Crystal & Space group & Functional & Result \\
\hline
Sr2AmRuO6 & P21/c & r2SCAN meta-GGA & magnetisation 0.25 T; spin polarisation at Fermi level 100 % \\
MgCdS$_2$ & I4$_1$/amd & r²SCAN shifted to the HSE06 gap & calculated onset above band gap 1.59 eV; onset of direct absorption at 10 per μm 3.81 eV; direct absorption at 589 nm 0.00 per μm; efficiency of an ideal solar cell 0.5 μm thick by direct absorption 0.8 % \\
CrRh$_4$Ir & Cmmm & r2SCAN meta-GGA & log moment slope with log volume 2.69; hydrostatic bulk modulus 261 GPa \\
hexagonal pentaniobium trisilicide & - & r2SCAN meta-GGA & electrons per atom (filled shells, Nb 4d) 4.3; band centre from the Fermi level (filled shells, Nb 4d) -2.42 eV; electrons per atom (filled shells, Si 3p) 2.8; band centre from the Fermi level (filled shells, Si 3p) -3.53 eV \\